DFT results

DFT-PBEsol gives Hf3NbC2Si2 (P-3m1) (P-3m1 order with 0% unlike pairs) a density of states within about 0.4 eV of the Fermi energy of 0.345 states/eV per atom. r2SCAN+D3(BJ) gives CaSn2Cd3O6 (P4mm) (on the lattice of CaSn2Zn3O6) a density of states within about 0.4 eV of the Fermi energy of 0.265 states/eV per atom. rSCAN predicts that LiRhCo2C (P4/mmm) (remark: doubtful) has a V/N of 11.4 Å³ per atom. rev-vdW-DF2 predicts that V3S2Se4 (P3m1) has a V/N of 19.5 Å³ per atom. LMBJ predicts that BaPtO3 (Cmcm) has a directionally averaged hole effective mass (harmonic mean) of 2.018 m_e. PBEsol+DMFT gives SrCu3Si4O12 (Im-3) a calculated band gap E_g of 4.18 eV. DFT-PBEsol gives MgSn2As2 (Cmc21) (+2% uniaxial strain along [100], other dimensions held) a uniaxial stress (tension positive) of 1.678 GPa. DFT-PBEsol predicts that HfZrCoSi2 (I-4m2) has a V/N of 16.2 Å³ per atom. DFT-r2SCAN gives TaNb4CrC3 (Cm) an E_f of -0.47 eV/atom. DFT-PBEsol gives CuGa4AlTe8 (P-42m) a strong-absorption edge at α = 10 × 10⁴ cm⁻¹ of 1.460 eV, a reflectance at 589 nm of 37.88 %, a real part of the complex refractive index at 589 nm of 3.878, an optical constant k at λ = 589 nm of 1.084, a real part of the complex refractive index at 193 nm of 1.240 and an optical constant k at λ = 193 nm of 2.270. DSH gives SiI3At (Pmn21) a calculated band gap E_g of 4.43 eV. DFT-PBEsol gives Cr2Co3Sn2 (R3m) (+2% biaxial strain in the (0001) plane) a magnetic moment per atom of 0.72 μB/atom.